Computed values

r2SCAN molecular dynamics predicts that the recoil ejection of SiCl3 from the surface of clean Si(100)-p(2×2) buckled-dimer surface after addition of 13.5 Cl atoms per nm² (kick along the outward normal to the group SiCl3 as a whole, which has 1 Si-Si bond to the surface and whose Si lies 1.88 Å below the highest atom, 1.18 nm² cell at 0 K, one trajectory after a recoil of 3.445 eV, the departing fragment being the kicked atoms with any ligands that hung on them, less any that have broken away) (remark: may be off, as the trajectory didn't conserve energy well) has a sum of the atomic-sphere magnetic moments of the departing fragment at 23.68 fs of 0.00 μB, a sum of the atomic-sphere magnetic moments of the departing fragment at 51.5 fs of 0.00 μB, a sum of the atomic-sphere magnetic moments of the departing fragment at 83.3 fs of 0.00 μB, a sum of the atomic-sphere magnetic moments of the departing fragment at 131 fs of 0.00 μB, a sum of the atomic-sphere magnetic moments of the departing fragment at 270.11 fs of 0.08 μB and a sum of the atomic-sphere magnetic moments of the departing fragment at 373.45 fs of 0.09 μB.
r2SCAN molecular dynamics predicts that the recoil ejection of AlF from the surface of fluorinated α-Al2O3(1-102) slab, 8.2 F nm⁻² terminal and 8.2 F nm⁻² bridging (Al at z_top − 3.19 Å (z_top = highest atom), AlF kicked as one unit along the outward normal with its shared ligands, bonded to the surface via 5 Al-O and 2 F-Al, A = 1.22 nm², T = 0 K, 21.16 eV recoil, single trajectory, fragment = kicked atoms + ligands that went with them − any that came off) has a sum of the atomic-sphere magnetic moments of the departing fragment at 59.94 fs of 0.00 μB, a sum of the atomic-sphere magnetic moments of the departing fragment at 72.04 fs of 0.00 μB, a sum of the atomic-sphere magnetic moments of the departing fragment at 87.09 fs of 0.00 μB, a sum of the atomic-sphere magnetic moments of the departing fragment at 105.87 fs of 0.00 μB, a sum of the atomic-sphere magnetic moments of the departing fragment at 122.83 fs of 0.00 μB and a sum of the atomic-sphere magnetic moments of the departing fragment at 140.15 fs of 0.00 μB.
r2SCAN molecular dynamics gives the recoil ejection of HfF from the surface of fluorinated monoclinic HfO2(-111) surface with 18.3 F atoms per nm² (collective outward surface-normal recoil of 22.25 eV on HfF with its co-shared ligands, 4 Hf-O, 3 Hf-F and 1 F-Hf substrate bonds, Hf 2.72 Å below the highest atom, 1.31 nm² cell, 0 K, one trajectory, ejecta = kicked atoms and ligands that came along, less those that separated) (remark: may be off, as the trajectory didn't conserve energy well) a sum of the atomic-sphere magnetic moments of the departing fragment at 247.39 fs of 0.00 μB, a sum of the atomic-sphere magnetic moments of the departing fragment at 285.38 fs of 0.00 μB, a sum of the atomic-sphere magnetic moments of the departing fragment at 327 fs of 0.00 μB and a sum of the atomic-sphere magnetic moments of the departing fragment at 367.49 fs of 0.00 μB.
r2SCAN molecular dynamics predicts that the recoil ejection of AlF from the surface of initially bare Al(100), then modified (added F: 9.4 per nm²) (kick along the outward normal to the group AlF as a whole, which has 4 Al-F bonds to the surface and whose Al lies 2.09 Å below the highest atom, 1.27 nm² cell at 0 K, one trajectory after a recoil of 10.63 eV, the departing fragment being the kicked atoms with any ligands that hung on them, less any that have broken away) (remark: may be off, as the trajectory didn't conserve energy well) has a sum of the atomic-sphere magnetic moments of the departing fragment at 8.11 fs of 0.00 μB, a sum of the atomic-sphere magnetic moments of the departing fragment at 16.87 fs of 0.00 μB, a sum of the atomic-sphere magnetic moments of the departing fragment at 27.41 fs of 0.32 μB, a sum of the atomic-sphere magnetic moments of the departing fragment at 40.27 fs of 0.32 μB, a sum of the atomic-sphere magnetic moments of the departing fragment at 56.7 fs of 0.31 μB and a sum of the atomic-sphere magnetic moments of the departing fragment at 73.41 fs of 0.32 μB.